DFT results

At the r2SCAN level, Y6Rh5Pd in #65 shows an imaginary dielectric function ε_2 (interband only) at 0.5 eV of 83, an imaginary dielectric function ε_2 (interband only) at 0.75 eV of 42, an imaginary dielectric function ε_2 (interband only) at 1 eV of 29, an imaginary dielectric function ε_2 (interband only) at 1.25 eV of 22, an imaginary dielectric function ε_2 (interband only) at 1.5 eV of 16 and an imaginary dielectric function ε_2 (interband only) at 2 eV of 8.7.
At the HSE06 level, NaHF2 in #140 shows a calculated E_g of 9.46 eV.
According to r2SCAN, Na2UZrN4 in #10 has a Bader volume averaged over Na sites of 8.7 Å^3, a Bader volume averaged over U sites of 15.3 Å^3, a Bader volume averaged over Zr sites of 11.4 Å^3 and a Bader volume averaged over N sites of 16.8 Å^3.
According to r2SCAN, BaPd2F6 in #139 has a net spin moment of 0.00 Bohr magnetons per atom.
At the r2SCAN+rVV10 level, Sr2NBr in #194 shows a VB1–VB2 splitting of 0.00 eV.
According to HSE06, NaAg2ICl8 in #10 has a calculated direct band gap of 1.55 eV and a calculated SOC-corrected band gap of 1.55 eV.
According to r2SCAN, Hf3Fe2In3 in P-62m has a volume of 19.0 Å^3/atom.
According to r2SCAN, the 121Sb Mössbauer resonance in marcasite-type RuSb2 has a Sb IS vs. InSb of -0.04 mm/s, a Mössbauer quadrupole coupling of antimony of 11.04 mm/s, an electric field gradient (EFG) V_zz at antimony nuclei of -25.2 ×10²¹ V/m² and a η of the EFG at Sb of 0.67.